Simulation summary

* dimerized Si(100) (2×1) with a monolayer of H, one on each dimer atom, N atom (in FN; bonded to F, and to 2 Si of the surface) of reacted NF3 (split into FN (on Si) and 2 × F (on Si)), coverage = 0.85/nm2: HSE06 ΔSCF on r2SCAN+rVV10 geometries (remark: not checked against measurements; other products may be lower; less sure, as electrons probably drifted into a level that the hole pulls down) ΔE_B(N 1s) relative to N bound to 3 F in NF₃(g) -10.48 eV
* SiO₂ on the Si₃N₄ substrate, N atom (bonded to 3 Si at 1.70 to 1.71 Å; 2.3 Å into the amorphous Si3N4 from the interface) in a stack: HSE06 ΔSCF (remark: atoms' shifts narrowly missed their lab check; one small model of the interface) nitrogen 1s binding energy minus its average over the interior of the amorphous Si₃N₄ layer 0.11 eV
* Rh(111) (clean surface), N atom (in C2H6NSi; bonded to 2 C and Si) of reacted SiH3(NMe2) (split into C2H6NSi (on Rh) and 3 × H (on Rh)), coverage = 1.01/nm2: PBEsol ΔSCF on r2SCAN+rVV10 geometries (remark: not checked against measurements; other products may be lower) core-level N 1s binding-energy shift (relative to N bonded to 2 C and Si in gaseous SiH3(NMe2), after adding the adsorbate-free surface's work function) -0.77 eV
* α-cristobalite SiO₂(101) surface with 4.9 F atoms per nm², N atom (bonded to H and 2 C, and to Si of the surface) of intact adsorbed HNMe2, coverage = 0.61/nm2: r2SCAN ΔSCF on r2SCAN+rVV10 geometries (remark: not checked against measurements) core-level N 1s binding-energy shift (relative to N bonded to H and 2 C in gaseous HNMe2) 2.12 eV, initial-state part of the N 1s shift (relative to N bonded to H and 2 C in gaseous HNMe2) 3.21 eV, final-state (screening) part of the N 1s shift (relative to N bonded to H and 2 C in gaseous HNMe2) -1.09 eV
* a-Al₂O₃ with OH coverage of 7.2 nm⁻², N atom (bonded to 2 C and Al; one of 2 alike) of intact adsorbed Al(NMe2)3, coverage = 0.90/nm2: PBEsol ΔSCF on r2SCAN+rVV10 geometries (remark: not checked against measurements; one small patch, and a learned potential made the glass; the surface is metastable, as it has a lower form; at best metastable, as a reacted form is lower; a bond of the surface opens) ΔE_B(N 1s) relative to N bonded to 2 C and Al in Al(NMe2)3(g) -0.77 eV
* wurtzite AlN (P63mc), Si on Al's site next to a vacancy of N, charge 0, atom: N with 1 Si at 1.85 Å and 3 Al at 1.91 to 1.93 Å, 1.8 Å from the defect: r2SCAN ΔSCF (remark: such values missed their lab check) ΔE_B(N 1s) relative to the perfect crystal 0.28 eV, initial-state N 1s binding-energy shift with respect to the pristine crystal 0.53 eV, final-state contribution to the N 1s core-level shift relative to the perfect crystal -0.25 eV
* wurtzite GaN (P63mc), Hf on Ga's site, charge +1, atom: N with 3 Ga at 1.97 Å and 1 Hf at 2.04 Å, 2.0 Å from the defect: PBEsol ΔSCF on r2SCAN geometries (remark: such values missed their lab check) ΔE_B(N 1s) relative to the perfect crystal 0.42 eV
* metal-insulator-metal stack (amorphous HfO₂, TiN(001) electrodes, O excess of 5.2 atoms/nm²), N atom (bonded to 5 Ti at 2.07 to 2.18 Å; 2.7 Å from the defect's centre; in the electrode's outer plane) at Ti on Hf's site (2.6 Å into the amorphous HfO2 from the electrode's outer plane) in a stack: LAK ΔSCF on r2SCAN geometries (remark: atoms' shifts narrowly missed their lab check; one small model of the interface; the stack has a lower, rebuilt form) N 1s core-level shift relative to the same atom in the defect-free structure -0.06 eV
* Ru(0001) (clean surface), N atom (in C2H6N; bonded to 2 C, and to 2 Ru of the surface) of the adsorbed product of the step Ta(NMe2)5 → Ta(NMe2)4* + NMe2*, coverage = 0.99/nm2: PBEsol ΔSCF on r2SCAN+rVV10 geometries (remark: not checked against measurements; the product may have lower forms) ΔE_B(N 1s) relative to the site-averaged E_B of N bound to 2 C and Ta in PDMAT vapor, after adding the adsorbate-free surface's work function 0.95 eV
* zinc(II) oxide (ZnO), nitrogen on the oxygen site adjacent to indium on the zinc site (N_O–In_Zn), charge 0, atom: N with 3 Zn at 1.93 Å and 1 In at 2.04 Å, part of the defect: r2SCAN ΔSCF (remark: such values missed their lab check) N 1s core-level binding energy shift relative to substitutional N on the O site in charge state -1 0.92 eV, N 1s BE shift due to initial-state effects, relative to the N-on-O defect at q = -1 0.93 eV, final-state component of the N 1s CLS (vs. N_O with q = -1) -0.01 eV
* NH₂- and NH-covered beta-phase Si₃N₄(0001) (6.0 and 6.0 per nm², respectively), N atom (in C10H24N3W; bonded to C and W; one of 2 alike) of the adsorbed product of the step N-H* + W(NtBu)2(NMe2)2 → N-W(NtBu)2(NMe2)* + HNMe2, coverage = 0.67/nm2: r2SCAN ΔSCF on r2SCAN+rVV10 geometries (remark: not checked against measurements; the product may have lower forms) core-level N 1s binding-energy shift (relative to N bonded to C and W in gaseous W(NtBu)2(NMe2)2) -0.96 eV, initial-state part of the N 1s shift (relative to N bonded to C and W in gaseous W(NtBu)2(NMe2)2) -0.17 eV, final-state (screening) part of the N 1s shift (relative to N bonded to C and W in gaseous W(NtBu)2(NMe2)2) -0.79 eV
* bare CoSi2(111), ending in a Si-Co-Si trilayer, N atom (bonded to H, C and Si) of intact adsorbed SiH2(NHtBu)2, coverage 0.91 per nm²: r2SCAN ΔSCF on r2SCAN+rVV10 geometries (remark: not checked against measurements; at best metastable, as a reacted form is lower) core-level N 1s binding-energy shift (relative to N bonded to H, C and Si in gaseous SiH2(NHtBu)2, after adding the adsorbate-free surface's work function) -0.19 eV, initial-state part of the N 1s shift (relative to N bonded to H, C and Si in gaseous SiH2(NHtBu)2, after adding the adsorbate-free surface's work function) 1.64 eV, final-state (screening) part of the N 1s shift (relative to N bonded to H, C and Si in gaseous SiH2(NHtBu)2, after adding the adsorbate-free surface's work function) -1.83 eV
* Al(111) (clean surface), N atom (in C2H6N; bonded to 2 C, and to Al of the surface) of the adsorbed product of the step Hf(NMe2)4 → Hf(NMe2)3* + NMe2*, coverage = 0.91/nm2: RPBE ΔSCF on r2SCAN+rVV10 geometries (remark: not checked against measurements; the product may have lower forms) N 1s core-level shift relative to N bonded to 2 C and Hf in gas-phase Hf(NMe2)4 (adsorbate-free surface's work function added) -1.29 eV
* Cu(111) (clean surface), N atom (bonded to 2 C and Hf, and to Cu of the surface; one of 3 alike) of intact adsorbed HfCp(NMe2)3, coverage = 0.67/nm2: r2SCAN ΔSCF on r2SCAN+rVV10 geometries (remark: not checked against measurements) N 1s core-level shift (CLS) referenced to N with 2 C and one Hf as bonded neighbors in the free CpHf(NMe2)3 molecule, corrected by adding the work function of the adsorbate-free surface 0.69 eV, initial-state part of the N 1s shift (relative to N bonded to 2 C and Hf in gaseous HfCp(NMe2)3, after adding the adsorbate-free surface's work function) 2.88 eV, final-state (screening) part of the N 1s shift (relative to N bonded to 2 C and Hf in gaseous HfCp(NMe2)3, after adding the adsorbate-free surface's work function) -2.19 eV
* SiO₂/GaN stack with interfaces on the polar GaN faces, N atom (bonded to 4 Ga at 1.90 to 2.05 Å; 5.2 Å from the defect's centre; 0.8 Å into the GaN from the interface at the N face (000-1) of GaN) at an N vacancy (charge +1; 5.9 Å into the GaN from the interface at the N face (000-1) of GaN) in a stack: HSE06 ΔSCF (remark: atoms' shifts narrowly missed their lab check; one small model of the interface) E_B(N 1s) − ⟨E_B⟩(N 1s inside defect-free GaN) 0.20 eV
* a-InGaZnO₄ with OH coverage of 6.9 nm⁻², N atom (bonded to 2 C and Zr; accepting an H bond from O; one of 3 alike) of intact adsorbed Zr(NMe2)4, coverage = 0.86/nm2: PBEsol ΔSCF on r2SCAN+rVV10 geometries (remark: not checked against measurements; one small patch, and a learned potential made the glass; the surface is metastable, as it has a lower form; at best metastable, as a reacted form is lower) binding-energy shift of the N 1s photoelectron peak relative to the N site bonded to 2 C and Zr in the gas-phase TDMAZ precursor -0.24 eV
* clean (1̄11)-oriented monoclinic ZrO₂ surface, N atom (bonded to 2 C and Hf, and to Zr of the surface; one of 2 alike) of intact adsorbed HfCp(NMe2)3, coverage = 0.75/nm2: PBEsol ΔSCF on r2SCAN+rVV10 geometries (remark: not checked against measurements) binding-energy shift of the N 1s photoelectron line from that of N with 2 C and one Hf as bonded neighbours in the gaseous HfCp(NMe2)3 precursor -0.16 eV
* TiN(111), with a full layer of O in the places of the next N, and H on one O in three, N atom (in N2, which has no bond to the surface; bonded to N; accepting an H bond from O; one of 2 alike) of reacted N2O (split into N2 (with no bond to the surface) and O (on Ti)), coverage 1.08 per nm²: RPBE ΔSCF on r2SCAN+rVV10 geometries (remark: not checked against measurements; an idealized termination; other products may be lower; a charge-transfer final state, so the main line may lie higher) N 1s XPS chemical shift referenced to N bonded to N in gas-phase N₂O, with the work function of the surface without adsorbate added -4.45 eV
* monoclinic hafnia (#14), silicon on the hafnium site adjacent to nitrogen on the oxygen site (Si_Hf–N_O), charge -1, on the O site with 4 Hf at 2.14 to 2.25 Å, atom: N with 1 Si at 1.76 Å and 3 Hf at 2.22 to 2.30 Å, part of the defect: PBEsol ΔSCF on r2SCAN geometries (remark: such values missed their lab check) N 1s core-level binding energy shift relative to substitutional N on the O site in charge state -1 0.63 eV
* Mo(110) (clean surface), N atom (bonded to 3 C, and to Mo of the surface) of intact adsorbed NEt3, coverage = 0.89/nm2: r2SCAN ΔSCF on r2SCAN+rVV10 geometries (remark: not checked against measurements) core-level N 1s binding-energy shift (relative to N bonded to 3 C in gaseous NEt3, after adding the adsorbate-free surface's work function) 0.59 eV, initial-state part of the N 1s shift (relative to N bonded to 3 C in gaseous NEt3, after adding the adsorbate-free surface's work function) 3.00 eV, final-state (screening) part of the N 1s shift (relative to N bonded to 3 C in gaseous NEt3, after adding the adsorbate-free surface's work function) -2.41 eV
* Si₃N₄/GaN stack with interfaces on the polar GaN faces, N atom (bonded to 2 Si at 1.61 to 1.64 Å with an angle of 142°; 2.7 Å from the defect's centre; 3.5 Å into the amorphous Si3N4 from the interface at the Ga face (0001) of GaN) at an N vacancy (charge 0; spin moment 1 μB; 5.1 Å into the amorphous Si3N4 from the interface at the Ga face (0001) of GaN) in a stack: r2SCAN ΔSCF on HSE06 geometries (remark: atoms' shifts narrowly missed their lab check; one small model of the interface; the mean of any spin-split line; includes a wider rearrangement of the stack; atoms move off their sites) N 1s core-level shift relative to the same atom in the defect-free structure -2.03 eV
* hexagonal La2O3 (P-3m1), N on O's site next to a vacancy of O, charge -1, on the O site with 6 La at 2.73 Å and the O site with 4 La at 2.37 to 2.45 Å, atom: N with 4 La at 2.33 to 2.39 Å and 3 O at 2.97 Å, part of the defect: HSE06 ΔSCF on r2SCAN geometries (remark: such values missed their lab check) N 1s core-level binding energy shift relative to substitutional N on the O site in charge state -1 -0.06 eV
* Si₃N₄/Al₀.₂₅Ga₀.₇₅N stack with interfaces on the polar Al₀.₂₅Ga₀.₇₅N faces, N atom (bonded to 2 Si at 1.64 to 1.65 Å with an angle of 137°; 3.0 Å from the defect's centre; 3.7 Å into the amorphous Si3N4 from the interface at the N face (000-1) of Al0.25Ga0.75N) at an N vacancy (charge -1; 1.8 Å into the amorphous Si3N4 from the interface at the N face (000-1) of Al0.25Ga0.75N) in a stack: HSE06 ΔSCF (remark: atoms' shifts narrowly missed their lab check; one small model of the interface; includes this model's interface dipole) E_B(N 1s) − ⟨E_B⟩(N 1s inside defect-free Al₀.₂₅Ga₀.₇₅N) -2.23 eV
* Si₃N₄/Si(111), N atom (bonded to 1 H at 1.01 Å and 2 Si at 1.69 to 1.76 Å; 1.1 Å into the amorphous Si3N4 from the interface) in a stack: HSE06 ΔSCF (remark: atoms' shifts narrowly missed their lab check; one small model of the interface) nitrogen 1s binding energy minus its average over the interior of the amorphous Si₃N₄ layer 0.16 eV
* 2H-tungsten disulphide (#194), nitrogen on the sulfur site adjacent to chlorine on the sulfur site (N_S–Cl_S), 2H polytype, at the measured lattice, charge 0, atom: N with 3 W at 2.00 to 2.01 Å, part of the defect: r2SCAN ΔSCF (remark: such values missed their lab check) N 1s core-level binding energy shift relative to substitutional N on the S site in charge state -1 0.71 eV, N 1s BE shift due to initial-state effects, relative to the N-on-S defect at q = -1 0.68 eV, final-state component of the N 1s CLS (vs. N_S with q = -1) 0.03 eV
* pristine (001) facet of C54-type TiSi₂, N atom (bonded to N, and to Si and Ti of the surface) of intact adsorbed N2O, coverage = 0.64/nm2: PBEsol ΔSCF on r2SCAN+rVV10 geometries (remark: not checked against measurements; the thin slab distorts; the surface is metastable, as it has a lower form; at best metastable, as a reacted form is lower) N 1s XPS chemical shift referenced to N bonded to N in gas-phase N₂O, with the work function of the surface without adsorbate added -7.00 eV
* bare NiAl(110), N atom (in C6H18N3Si; bonded to 2 C and Si) of reacted SiH(NMe2)3 (split into C6H18N3Si (on Al and Ni) and H (on Ni)), coverage 1.08 per nm²: PBEsol ΔSCF on r2SCAN+rVV10 geometries (remark: not checked against measurements; other products may be lower; the hole is probably overscreened in this small cell) N 1s core-level shift relative to N bonded to 2 C and Si in gas-phase SiH(NMe2)3, with the work function of the adsorbate-free surface added -0.15 eV
* bare cubic TaN(100), distorted, N atom (bonded to 2 Ta of the surface) of reacted NF3 (split into N (on Ta) and 3 × F (on Ta)), coverage 0.65 per nm²: RPBE ΔSCF on r2SCAN+rVV10 geometries (remark: not checked against measurements; the thin slab distorts; the surface is metastable, as it has a lower form; the slab is probably too thin, so it may be 0.4 eV off; other products may be lower) E_B(N 1s) + Φ(adsorbate-free surface) − E_B(N 1s of N bonded to 3 F in gas-phase NF₃) -14.28 eV
* Ir(111) (clean surface), N atom (bonded to N, and to Ir of the surface) of intact adsorbed N2, coverage = 0.98/nm2: RPBE ΔSCF on r2SCAN+rVV10 geometries (remark: not checked against measurements) N 1s XPS chemical shift referenced to N bonded to N in gas-phase N₂, with the work function of the surface without adsorbate added -3.88 eV